When intermetallic Rh3CoNi2 (R32) is calculated with LDA (VWN) (remark: doubtful: it includes the strain energy of another functional's geometry), the mixing energy relative to RhCo and RhNi in the P-6m2 structure is -10.15 meV atom⁻¹.